Calculated properties

formula  case  theory  quadrupole coupling eQVzz/h of ¹¹B [MHz]  net spin on the atom (in its Voronoi cell) [electrons]
h-BN  substitutional beryllium impurity at the boron site (Be_B), at the measured lattice, charge 0, spin 1/2, about C2v symmetry, nucleus: B with 3 N at 1.44 to 1.45 Å, 1.44 Å from the atom with the most spin, mean of 2 alike  r2SCAN on HSE06 geometries  3.78  -0.008
4H-SiC  substitutional boron impurity at the carbon site adjacent to a substitutional scandium impurity at the silicon site (B_C–Sc_Si), 4H polytype, charge -1, spin 1/2, on the hexagonal site of C and the quasi-cubic site of Si, about Cs symmetry, nucleus: B with 3 Si at 1.90 to 1.91 Å and 1 Sc at 2.15 Å, part of the defect and with the most spin  r2SCAN on HSE06 geometries  1.98  0.547